DFT results

With TASK, we obtain for Mg2CdHgTe4 (space group I-4) (+3% biaxial strain in the (001) plane, other dimensions held) a direction-averaged hole mass m_h (harmonic mean) of 0.438 mₑ. With N12, we obtain for ZnPb₄S₄Se (space group #1) (remark: doubtful) a direction-averaged hole mass m_h (harmonic mean) of 0.386 mₑ.